formula & space group & system & theory & remark & smallest-magnitude principal value of the ⁴⁷Ti hyperfine tensor [MHz] & ⁴⁷Ti principal hyperfine coupling constant (intermediate in magnitude) [MHz] & largest-magnitude principal value of the ⁴⁷Ti hyperfine tensor [MHz] & core spin-polarisation contribution to the ⁴⁷Ti Fermi contact term [MHz] \\
\hline
wurtzite aluminum nitride & No. 186 & (Ge_{Al}–Ti_{Al}) defect complex, charge -1, spin 1/2, about Cs symmetry, nucleus: Ti with 4 N at 1.88 to 2.20 Å and 1 Ge at 2.62 Å, part of the defect and with the most spin & HSE06 & transition-metal guests' couplings missed their lab check; much of the isotropic part may be the PAW potential's error; the orbital term is left out, and may be large & 20.6 & 21.9 & 63.7 & 50.1 \\